C on Si's site near the interface of nitrided SiO2 on the polar faces of 4H-SiC (1.1 Å into the 4H-SiC from interface 2, the C face, (000-1), of 4H-SiC against nitrided SiO2, at a site bonded to 2 C + 2 N) was studied in TASK (remark: one site in one model; includes a wider rearrangement of the stack; the same calculation in HSE06 missed its lab check), where its effective U for charge state -1 equals 0.80 eV.